First-principles data

DFT (LDA) gives ordered KTa$_{0.5}$Nb$_{0.5}$O$_{3}$ (P4/mmm) (at 10 GPa) a theoretical E$_{gap}$ of 1.6 eV. In the lab, KTa0.5Nb0.5O3 (alloy) at ambient pressure shows a band gap of 3.6 eV.